{"compound": "Ti4InO2S", "space_group": "P-6m2", "system": "on the lattice of Ti4InN2S", "method": "PBEsol+DMFT", "highest long-lived on-site d-electron moment in the paramagnetic (PM) phase [μB]": 0.251, "largest unscreened (instantaneous) d-shell local moment [μB]": 1.622, "quasi-particle mass in units of the bare band mass": 1.312}
{"compound": "ZnN6", "space_group": "P21/c", "system": "+2% biaxial strain in the (001) plane, other dimensions held", "method": "r²SCAN+D3(BJ)", "strain-induced change in total energy [meV per atom]": 2.073, "half-trace of the in-plane stress tensor (compression negative) [GPa]": 1.172}
{"compound": "K₅LiO₂Po", "space_group": "P4/mmm", "method": "GGA-PBEsol", "remark": "doubtful", "static relative permittivity": 8}
{"compound": "Zr₂AlN", "space_group": "R3̄m", "method": "WC", "average DOS within approximately ±0.2 eV of the Fermi level [states/eV per atom]": 0.373, "average Fermi velocity [10⁵ m/s]": 4.545}
{"compound": "antiperovskite Mn₄N", "space_group": "Pm3̄m", "experimental value": "ordered moment 3.85 μB (ε, for Mn, 77 K, corner site Mn I (0,0,0), neutron diffraction)", "method": "mBEEF", "average DOS within approximately ±0.2 eV of the Fermi level [states/eV per atom]": 0.907, "spin polarization near E_F [%]": -70.12, "maximum site-projected spin moment [μB]": 3.921}
{"compound": "Cd₄GeS₅", "space_group": "I4/mmm", "method": "r²SCAN+SOC", "formation energy per atom [eV/atom]": -0.6}
{"compound": "Ta₄SnC₂P", "space_group": "P6̄m2", "method": "HSE", "elastic stiffness coefficient c33 [GPa]": 353.2, "elastic stiffness coefficient c44 [GPa]": 134.9, "ν_H": 0.274, "longitudinal sound speed in the polycrystalline material [km/s]": 5.380, "polycrystalline transverse sound velocity [km/s]": 3.000, "Debye temperature Θ_D from the average sound velocity [K]": 408.0}
{"compound": "Sr3Ga2S6", "space_group": "I4/mmm", "method": "LDA", "formation energy per atom [eV/atom]": -1.5}
{"compound": "RbTaO₃", "space_group": "Pm3̄m", "method": "GGA-PBEsol", "⟨ε_∞⟩": 5.731, "mean long-wavelength refractive index": 2.394, "extraordinary minus ordinary refractive index": 0.000}
{"compound": "LiTlZrF₆", "space_group": "P312", "system": "at the lattice parameters of LiTlTiF₆", "method": "HSE06+BSE", "binding energy E_bind of the lowest momentum-direct exciton [eV]": 1.656, "first bright exciton energy E_X [eV]": 4.950, "index of refraction at 589 nm (excitons included)": 1.730}
{"compound": "NiAuSn", "space_group": "I4/mmm", "method": "MACE-MPA-0 (machine-learned potential)", "volume per atom [Å3/atom]": 18}
{"compound": "BaNiF6", "space_group": "R-3", "method": "GGA-PBEsol", "remark": "without LO-TO splitting", "highest phonon wavenumber at q = 0 (without LO–TO splitting) [1/cm]": 654}
{"compound": "CaMgAu₂Zn", "space_group": "F222", "method": "BEEF-vdW", "volume per atom [Å3/atom]": 22}
{"compound": "Heusler ScNi₂In", "method": "HISS", "calculated bandgap energy [eV]": 0.0}
{"compound": "Ti₄GeC₂S", "space_group": "P6̄m2", "method": "PET-OMat-S (machine-learned potential)", "volume per atom [Å3/atom]": 13}
{"compound": "Sc₂YAl₂N₅", "space_group": "R3m", "system": "biaxially strained by +3% in the (0001) plane, cell otherwise fixed", "method": "HSE", "mean nearest-neighbour (NN) spacing [Å]": 2.227, "shortest Al–neighbor distance in the first coordination shell [Å]": 2.163, "longest Al bond length in the first coordination shell [Å]": 2.189}
{"compound": "monoclinic AlNbO₄", "method": "PET-MAD-S 1.6+D3(BJ) (machine-learned potential)", "volume per atom [Å3/atom]": 12}
{"compound": "AgAl₇", "space_group": "Pmmm", "method": "r²SCAN+SOC", "volume per atom [Å3/atom]": 16}
{"compound": "Rb2PbI4", "space_group": "C2/m", "method": "r²SCAN", "remark": "without LO-TO splitting", "highest phonon wavenumber at q = 0 (without LO–TO splitting) [1/cm]": 97}
{"compound": "GeP₂", "space_group": "Pa3̄", "method": "r²SCAN", "volume per atom [Å3/atom]": 18}
{"compound": "Li₂ThGeSeS₃", "space_group": "Pm", "method": "GGA-PBEsol", "remark": "doubtful", "⟨ε_∞⟩": 8.216, "mean long-wavelength refractive index": 2.866}
{"compound": "A15 V₃Ir", "system": "biaxially strained by +3.6% in the (111) plane, cell otherwise fixed", "method": "HSE", "remark": "without LO-TO splitting", "highest phonon wavenumber at q = 0 (without LO–TO splitting) [1/cm]": 292}
{"compound": "NaDyS₂", "space_group": "R3̄m", "system": "biaxially strained by +2% in the (112̄0) plane, cell otherwise fixed", "method": "GGA-PBEsol", "mean nearest-neighbour (NN) spacing [Å]": 2.782, "shortest Dy–neighbor distance in the first coordination shell [Å]": 2.728, "longest Dy bond length in the first coordination shell [Å]": 2.747}
{"compound": "Ca₂TeF₂", "space_group": "I4/mmm", "method": "r²SCAN", "lowest zone-centre optic mode frequency (negative when imaginary) [1/cm]": 93.27, "directionally averaged lattice thermal conductivity κ_L at 300 K [W/(m K)]": 4.478, "in-plane (⊥ c) lattice thermal conductivity at 300 K [W/(m K)]": 5.072, "isotropic average of the lattice thermal conductivity tensor at 300 K in the absence of isotopic disorder [W/(m K)]": 4.533}